Computed values

OH-terminated α-cristobalite SiO$_2$(101) with 4.9 OH nm⁻² as single silanols, reaction O-Zr(NEtMe)2(OH)* + H2O → O-Zr(NEtMe)(OH)2* + HNEtMe (co-reactant's ligand exchange; following O-H* + Zr(NEtMe)4 → O-Zr(NEtMe)3* + HNEtMe and then O-Zr(NEtMe)3* + H2O → O-Zr(NEtMe)2(OH)* + HNEtMe; the grafted Zr is bonded to one O and one OH of the surface), 1.63 nm² supercell; RPBE//r2SCAN+rVV10 (remark: not checked against measurements); initial-state adsorption energy ΔE$_{ads}$ (negative if energetically favourable) -0.43 eV; overall reaction energy ΔE (isolated reactants → isolated products) -1.10 eV; relative energy of the adsorbed product state before desorption (separated reactants = 0) -1.15 eV; desorption energy of the gas-phase product 0.06 eV
hydrogen-terminated Ge(001)-2×1 surface, reaction Si(SiH3)4(g) + H* → Si(SiH3)3* + SiH4(g) (exchange with a surface group; the two bonds swap partners) at a surface Ge atom, 2.56 nm² surface cell; RPBE//r2SCAN+rVV10 (remark: not checked against measurements); binding energy before reaction (negative if bound) 0.47 eV; reaction energy ΔE, separated reactants → separated products 0.16 eV
(2×1)-reconstructed Si(001) slab with the remaining surface sites capped by H atoms, reaction GeH3SiH3(g) → GeH3* + SiH3* (dissociative adsorption) at the two atoms of one dimer (bare Si and bare Si), 2.36 nm² supercell; RPBE//r2SCAN+rVV10 (remark: not checked against measurements); initial-state adsorption energy ΔE$_{ads}$ (negative if energetically favourable) 0.21 eV; product energy relative to the isolated reactants -1.88 eV